Calculated properties

crystal	case	functional	remark	result
non-crystalline Al2O3 with OH, rearranged, then with 3.6 fluorine per nm² replacing OH	recoil ejection of AlF from the surface, whole AlF group kicked away from the surface along its normal, ligands shared with neighbours included, 4 Al-O and 1 F-Al surface bonds, Al 2.39 Å below the topmost atom, 1.11 nm² slab cell at 0 K	r²SCAN	a learned potential made the glass	mean length of its Al–O bonds with the surface prior to the kick 1.83 Å; initial length of the F–Al bond to the surface 1.77 Å; intragroup Al-F bond length before the kick 1.93 Å; net Bader (AIM) charge on the group in the pre-recoil state 1.62 e; pre-recoil Bader charge QB of the Al that receives the kick 2.50 e; pre-recoil average Bader net charge of the aluminum atoms bonded to it 2.51 e
a-InZnO (In:Zn = 1:5)	O atom (bonded to 4 Zn at 1.86 to 2.03 Å), no defects, quench #4	LAK on r2SCAN geometries	such values missed their lab check; a learned potential made the glass	nuclear quadrupole coupling constant C_Q of ¹⁷O -2.69 MHz
reaction Ni(Me-amd)2(g) + 4 SiH3Cl(g) → NiSi2(s) + 2 CH3NC(CH3)NCH2(g) + 2 SiCl2(g) + 7 H2(g)	Me-amd: N,N'-dimethylacetamidinate	r2SCAN+rVV10//rev-vdW-DF2	this method missed its lab check, putting depositions too far uphill	electronic energy of reaction 4.04 eV; thermodynamic driving force as ΔG of reaction at 200 °C, each gas at 1 bar -0.12 eV; thermodynamic driving force as ΔG of reaction at 300 °C, each gas at 1 bar -0.86 eV; thermodynamic driving force as ΔG of reaction at 400 °C, each gas at 1 bar -1.61 eV
baddeleyite-type hafnia	Ba substitutional on Hf (Ba_Hf), charge -1, spin 1/2, about C1 symmetry, nucleus: Hf with 7 O at 2.04 to 2.21 Å, 2.16 Å from the atom with the most spin	PBEsol on HSE06 geometries	this charge is never the stable one	Voronoi atomic spin population ρ -0.005 electrons